Crystal & Case & Functional & Remark & rms electron–impurity matrix element times supercell volume at momentum transfer 0.57 Å⁻¹, 0.21 eV from the band edge [eV Å³] \\
\hline
Si3Ge (P-4m2) with a substitutional Bi concentration of 7.5×10²⁰/cm³ (2.08% of Si lattice sites) & ordered alloy, periodic array of neutral dopants, site beside 2 Si and 2 Ge, at the undoped r2SCAN lattice, site symmetry mm2, no spin-orbit coupling & HSE06 on r2SCAN geometries & not checked against measurements; another form is close in energy, and other methods may prefer it & 49 \\